Simulation summary

La₂RuRhB₂N₂ (P-4m2) | DFT-r2SCAN | elastic constant (C11): 230 GPa | elastic constant (C12): 158 GPa | elastic constant (C13): 128 GPa | elastic constant (C33): 297 GPa | elastic constant (C44): 68.2 GPa | elastic constant (C66): 107 GPa
AuAsTe2 (P2) | r2SCAN+rVV10 | elastic constant (C44): 8.2 GPa | elastic constant (C55): 2.4 GPa | elastic constant (C66): 13.7 GPa | elastic constant (C15): 2.3 GPa | elastic constant (C25): -0.9 GPa | elastic constant (C35): 4.7 GPa
Sr₂HfIrO₆ (Fm-3m) | DFT-r2SCAN | elastic constant (C11): 374 GPa | elastic constant (C12): 97.2 GPa | elastic constant (C44): 64.8 GPa
Ti₃VC₂P₂ (P3m1) | DFT-r2SCAN | elastic constant (C11): 334 GPa | elastic constant (C12): 115 GPa | elastic constant (C13): 137 GPa | elastic constant (C33): 404 GPa | elastic constant (C44): 193 GPa | elastic constant (C14): 1.2 GPa
MgMnZn₆ (Pmm2) | DFT-r2SCAN | elastic constant (C44): 23.0 GPa | elastic constant (C55): 52.3 GPa | elastic constant (C66): 54.8 GPa
C₆H₇BrO₄ (P-1) | r2SCAN+rVV10 | elastic constant (C45): 2.1 GPa | elastic constant (C46): -0.9 GPa | elastic constant (C56): -1.2 GPa
La₂MgO₄ (Cmce) | DFT-r2SCAN | elastic constant (C44): 82.5 GPa | elastic constant (C55): 96.5 GPa | elastic constant (C66): 77.8 GPa
Ta₂AlB (P6₃/mmc) | DFT-r2SCAN | elastic constant (C11): 343 GPa | elastic constant (C12): 93.8 GPa | elastic constant (C13): 117 GPa | elastic constant (C33): 292 GPa | elastic constant (C44): 153 GPa
Ca₃Rh₂Ge₄ (C2/m) | DFT-r2SCAN | elastic constant (C44): 36.8 GPa | elastic constant (C55): 41.8 GPa | elastic constant (C66): 51.0 GPa | elastic constant (C15): 9.7 GPa | elastic constant (C25): -7.6 GPa | elastic constant (C35): -18.2 GPa
Al2TeSe4 (I4/m) | r2SCAN+rVV10 | elastic constant (C16): -3.1 GPa
disodium tetrafluoroberyllate (P2₁/c) | DFT-r2SCAN | elastic constant (C44): 23.2 GPa | elastic constant (C55): 20.1 GPa | elastic constant (C66): 22.4 GPa | elastic constant (C15): -6.1 GPa | elastic constant (C25): 4.3 GPa | elastic constant (C35): -2.4 GPa
SrCa₂SnS₄ (P2/m) | r2SCAN+rVV10 | elastic constant (C44): 47.8 GPa | elastic constant (C55): 47.9 GPa | elastic constant (C66): 35.6 GPa | elastic constant (C15): -15.1 GPa | elastic constant (C25): 14.1 GPa | elastic constant (C35): 0.8 GPa